Computed values

Formula & Symmetry & System & Method & Remark & Computed E$_{gap}$ [eV] \\
\hline
(1 0 0) ordered AlP$_{0.6}$As$_{0.4}$ surface & C2 & d$_{slab}$ = 4.4 Å & PBEsol & - & 0.0 \\
Ca$_2$FeN$_2$ & C2/m & - & HSE06 & not the ground state; doubtful & 0.6 \\